{"compound": "Sc₂Se₃", "space_group": "Pnma, no. 62", "method": "r2SCAN", "electron effective mass m* [m_0]": 0.58}
{"compound": "In₂N₅Sc₂Y", "space_group": "R3m, no. 160", "method": "PBEsol", "electron effective mass m* [m_0]": 0.55}
{"compound": "Nb₂O₅", "space_group": "Pmmn, no. 59", "method": "HSE06@PBE", "theoretical VBM–CBM gap [eV]": 4.15, "experiment": "Nb2O5 (orthorhombic, Pbam): band gap = 3.5 eV"}
{"compound": "GeSn", "space_group": "F4̄3m, no. 216", "system": "1.5 GPa", "method": "PBE", "a [Å]": 6.146, "density [g cm⁻³]": 5.474, "mean NN distance [Å]": 2.661, "shortest bond length from Sn to its first coordination sphere [Å]": 2.661, "longest Sn–neighbour distance in the first coordination sphere [Å]": 2.661, "dilatation ΔV/V [%]": -3.082}
{"compound": "C₂Ge₃Si", "space_group": "P3m1, no. 156", "system": "3 GPa", "method": "r2SCAN", "volume per atom [Å³/atom]": 14.8}
{"compound": "CdO₂Sn", "space_group": "P4mm, no. 99", "method": "HSE06@PBE", "theoretical minimum vertical band gap [eV]": 1.430}
{"compound": "MoP", "space_group": "Fm3̄m, no. 225", "method": "PBEsol", "E_form [eV per atom]": -0.06}
{"compound": "GePtRuSi", "space_group": "P4mm, no. 99", "method": "revTPSS", "DOS near E_F (about ±0.2 eV) [states/eV per atom]": 0.395, "average v_F [10⁵ m/s]": 4.502}